formula & symmetry & theory & formation enthalpy [eV atom⁻¹] \\
\hline
monoclinic fergusonite lutetium orthoniobate & - & r2SCAN meta-GGA & -3.43 \\
orthorhombic P$_4$O$_9$ (tetraphosphorus nonaoxide) & Pnma & r2SCAN+rVV10 & -2.05 \\
tetragonal Zn$_2$Ga$_3$MoO$_8$ & P4$_3$22 & r2SCAN meta-GGA & -1.94 \\
SrCdAlF7 & C2/m & r2SCAN meta-GGA & -3.57 \\
triclinic AuCrF$_7$ & P1 & r2SCAN+U+rVV10 & -1.86 \\
tetragonal Fr$_2$BiH & I4mm & r2SCAN+rVV10 & -0.33 \\
monoclinic Sc$_4$N & C2/m & r2SCAN meta-GGA & -0.86 \\
hexagonal TiTaNb$_3$Te$_2$Se$_6$ & P6$_3$/mmc & DFT (PBEsol) & -0.90 \\
tetragonal ScRuSn$_2$ & I4/mmm & r2SCAN meta-GGA & -0.43 \\
YSnVS5 & P21/m & r2SCAN+rVV10 & -1.31 \\
monoclinic Si$_3$O$_4$ & P2 & r2SCAN meta-GGA & -2.55 \\
monoclinic La$_6$FeRu & P2$_1$/m & r2SCAN meta-GGA & -0.05 \\